DFT results

A C atom (bonded to 3 H and Hf) of intact adsorbed Hf(MeCp)2Me(OMe) on dried non-crystalline SiO₂ with strained, surface-exposed Si and free OH at an areal density of 1.4 nm⁻² (coverage 0.69 per nm²) was studied in r2SCAN ΔSCF on r2SCAN+rVV10 geometries (remark: its lab check passed, but had no case like this; one small patch, and a learned potential made the glass; the surface is metastable, as it has a lower form), where its C 1s XPS binding energy referred to the vacuum level of the surface before adsorption and calibrated to a single measured peak equals 288.16 eV.